Calculated properties

Q: What does r2SCAN give for diiridium trioxide (Ir2O3) in #6?
A: The average volume per atom is 11.1 Å^3/atom.

Q: What does r2SCAN give for NaAgSn2F10·2H2O in #12?
A: The average volume per atom is 16.5 Å^3/atom.

Q: What does r²SCAN+rVV10 give for AlTaWO7 in P21/c?
A: The average volume per atom is 10.7 Å^3/atom.

Q: What does r2SCAN give for lutetium oxide fluoride (LuOF) in #14?
A: The average volume per atom is 13.3 Å^3/atom.

Q: What does r2SCAN give for Ta2MoN in #31?
A: The average volume per atom is 14.0 Å^3/atom.

Task: estimate the HSE06+D3 result for Y2ZrGeSe6 in #2.
Answer: average volume per atom 23.3 Å^3/atom

Task: estimate the r2SCAN result for Gd2ZrO5 in #63.
Answer: average volume per atom 16.2 Å^3/atom

Q: What does r2SCAN give for V6Ni5Cu4 in P42/mnm?
A: The average volume per atom is 11.9 Å^3/atom.